According to PET-MAD-S 1.6 (machine-learned potential), hexagonal AsFrZn (#187) has an incompressibility of 35 GPa.
According to DFT-r2SCAN, hexagonal AlHfNiPd(11$\bar{2}$0) surface (#187) (slab thickness = 8.3 Å) has an electronic DOS in a window of about ±0.2 eV centered on the Fermi energy of 0.575 states/eV per atom.